First-principles data

Within PBE, trigonal InGaNAs (space group P3m1) (remark: doubtful: it includes the strain energy of another functional's geometry) is found to have a ΔEf of 0.25 eV per atom.
The (001) face of B1 AlN (12.2 Å thin film) was studied in PBE, where its conduction band minimum below the vacuum level equals 1.46 eV. As measured, AlN (P63mc) has an electron affinity of 1.9 eV.
monoclinic Sn2Ge3SiN8 (space group C2) was studied in r2SCAN, where its calculated largest spacing between adjacent energy levels near the Fermi level equals 1.507 eV and its calculated HOMO-LUMO gap equals 1.507 eV.
TiSSe (space group P-3m1) was studied in LDA, where its calculated electronic band gap equals 0.00 eV.
Within PBE+D3(BJ), the point defect Sb(Te) in trigonal ordered MoSe1.5Te0.5 (space group P3m1) (1/4 substitution) (remark: doubtful) is found to have a total spin magnetic moment of the cell of 0.146 Bohr magnetons and a highest spin moment of any atom of 0.020 Bohr magnetons.
Within Stillinger-Weber (force field), the (11-20) face of trigonal CdHg2STe2 (space group P3m1) (9.1 Å thin film) is found to have a surface energy of 0.50 J/m².
monoclinic ordered Ga0.25Al0.75P (space group Cc) was studied in PBEsol, where its V/N equals 20.4 Å^3/atom.
Within PBE, rhombohedral CoNiSi4 (space group R-3m) is found to have a density of states N(E) averaged over approximately EF ± 0.4 eV of 0.203 states/eV per atom.
Within HSE06, the (100) face of tetragonal MgTe3 (space group P-42_1m) (7.8 Å thin film) (remark: doubtful: the cells may differ in a second way, such as a distortion that only some of them made, so their differences needn't come from the stated change) is found to have a calculated electronic band gap of 1.16 eV.
Within r2SCAN, the (100) surface of Ti2Mo2CN (space group Imm2) (8.4 Å film) (remark: doubtful: it includes the strain energy of another functional's geometry) is found to have a surface energy of 2.07 J/m².
Within SevenNet-l3i5 (machine-learned potential), the point defect Cd(Mn) in cubic MnS (space group Fm-3m) (1/16 substitution) (remark: not the ground state) is found to have a substitution energy of 0.51 eV.
A freestanding sheet of Bi2S3 was studied in PBEsol, where its conduction band minimum below the vacuum level equals 5.37 eV.
Within PBEsol, the (010) face of orthorhombic Sr2CuO3 (space group Immm) (6.0 Å thin film) is found to have a work function Φ of 3.07 eV.
Within PBE, a neutral Ti vacancy in TiO2 (space group Fd-3m) (24-atom cell) is found to have a total spin magnetic moment of the cell of 4.001 Bohr magnetons and a highest spin moment of any atom of 0.678 Bohr magnetons.
tetragonal AuZr2 (space group I4/mmm) was studied in LDA, where its density of states N(E) averaged over approximately EF ± 0.2 eV equals 0.539 states/eV per atom and its avg. Fermi velocity vF equals 4.365 10⁵ m/s.
The (100) face of orthorhombic ordered Hf0.5Zr0.5O2 (space group Pmmn) (3.6 Å thin film) was studied in PBEsol, where its conduction band minimum below the vacuum level equals 2.48 eV.
Within r2SCAN, the point defect Se(I) in rhombohedral Ca2PI (space group R-3m) (dopant: Se, 25%) is found to have an a of 4.254 Å, a lattice parameter c of 21.86 Å, an average nearest-neighbor distance at the 6-coordinate dopant site of 3.119 Å and a relative variation of the volume per atom of -4.323 %.
The (100) face of monoclinic ordered Sc0.8In0.2N (space group C2/m) (13.8 Å thin film) was studied in PBEsol, where its work function Φ equals 3.46 eV.
The (010) face of monoclinic InGa3P2As2 (space group Cm) (4.0 Å thin film) was studied in HSE06@PBE, where its conduction band minimum below the vacuum level equals 3.42 eV.
Within PW91, the (111) surface of Ni (space group Fm-3m) (4.0 Å film) is found to have a density of states N(E) averaged over approximately EF ± 0.2 eV of 1.998 states/eV per atom, a DOS spin polarization near EF of -81.72 % and a highest spin moment of any atom of 0.706 Bohr magnetons.
Within PBEsol, the (101) face of tetragonal Zr2Fe (6.3 Å thin film) is found to have a density of states N(E) averaged over approximately EF ± 0.2 eV of 1.345 states/eV per atom.
Within BLYP+D3, a sheet of Zn2PBr (space group R3m) (4 layers) (remark: doubtful) is found to have a work function Φ of 3.81 eV.
trigonal ordered GeS1.4Se0.6 (space group P3m1) was studied in PBE+D3(BJ), where its density of states N(E) averaged over approximately EF ± 0.4 eV equals 0.159 states/eV per atom.
orthorhombic ZrSi3O8 (space group Fmm2) was studied in r2SCAN (remark: doubtful: it includes the strain energy of another functional's geometry), where its ΔEf equals -3.12 eV per atom.